B2 ScAl | PBEsol | DOS within ~0.2 eV of E<sub>F</sub> 0.399 states/eV per atom | mean Fermi speed 4.543 10⁵ m/s
θ-TaN (P-6m2), (11-20) surface, 7.3 Å film | PBEsol | DOS within ~0.2 eV of E<sub>F</sub> 0.532 states/eV per atom
trigonal AgNiSn<sub>2</sub>(10-10) (No. 164), slab thickness = 14.3 Å | WC (remark: doubtful: the k-mesh, or the interpolation on it, may be too coarse) | DOS within ~0.2 eV of E<sub>F</sub> 0.561 states/eV per atom
monoclinic MoReS<sub>4</sub> (No. 6), sheet, N = 2 layers | PBE (remark: doubtful: the k-mesh, or the interpolation on it, may be too coarse) | DOS within ~0.2 eV of E<sub>F</sub> 0.494 states/eV per atom